HSE06 on r2SCAN+rVV10 geometries gives 2H-WSe₂ (P63/mmc) substitutionally doped with sulfur to 6.7×10²⁰ cm⁻³ (2.08% of the selenium sites) (bulk layered material, ordered neutral dopants, lattice constants fixed at pristine r2SCAN+rVV10 values, SOC neglected) (remark: this method missed its lab check) a computed change in the gap between the host-like VBM and CBM on doping of 0.003 eV.
TASK on r2SCAN geometries gives ZnSe (F-43m) with Al on 6.25% of the Zn sites (1.4×10²¹ cm⁻³) (periodic array of neutral dopants, at the undoped r2SCAN lattice, no spin-orbit coupling) (remark: the same calculation in HSE06 missed its lab check) a computed change in the gap between the host-like VBM and CBM on doping of 0.000 eV.
LAK on r2SCAN geometries gives anatase TiO₂:H (I41/amd) with H_O on 0.781% of O sites, 4.6×10²⁰ cm⁻³ (periodic charge-neutral doping, pristine r2SCAN lattice constants, SOC not included) (remark: the same calculation in HSE06 missed its lab check) a computed change in the gap between the host-like VBM and CBM on doping of 0.044 eV.
r2SCAN predicts that bulk ZnSe (F-43m) in which 3.12% of the zinc sites are occupied by aluminum (impurity density 6.9×10²⁰ cm⁻³) (periodic charge-neutral doping, pristine r2SCAN lattice constants, SOC not included) (remark: the same calculation in HSE06 missed its lab check) has a computed change in the gap between the host-like VBM and CBM on doping of 0.002 eV.
LAK on r2SCAN+rVV10 geometries gives 2H-MoSe₂ (space group P63/mmc) doped with 2.0×10²¹ cm⁻³ sulfur occupying 6.25% of the selenium sites (bulk layered material, ordered neutral dopants, lattice constants fixed at pristine r2SCAN+rVV10 values, SOC neglected) (remark: the same calculation in HSE06 missed its lab check) a computed change in the gap between the host-like VBM and CBM on doping of -0.004 eV.
HSE06 on r2SCAN geometries gives Zn₂SnO₄ (P₄₁₂₂), with 6.25% of O replaced by Cl (3.1 × 10^21 cm^-3) (periodic array of neutral dopants, site beside 3 Zn and 1 Sn, at the undoped r2SCAN lattice, no spin-orbit coupling) (remark: this method missed its lab check) a computed change in the gap between the host-like VBM and CBM on doping of -0.215 eV.
r2SCAN gives α-Ga₂O₃ (R-3c) containing 2.6×10²¹ cm⁻³ substitutional Nb on Ga sites (6.25% site fraction) (periodic charge-neutral doping, pristine r2SCAN lattice constants, SOC not included) (remark: the same calculation in HSE06 missed its lab check; dopant states pin the Fermi level, so the carrier count is an estimate) a computed change in the gap between the host-like VBM and CBM on doping of 0.297 eV.
LAK on r2SCAN geometries predicts that AlP (F-43m) with Cd on 6.25% of the Al sites (1.5×10²¹ cm⁻³) (periodic array of neutral dopants, at the undoped r2SCAN lattice, no spin-orbit coupling) (remark: the same calculation in HSE06 missed its lab check) has a computed change in the gap between the host-like VBM and CBM on doping of -0.141 eV.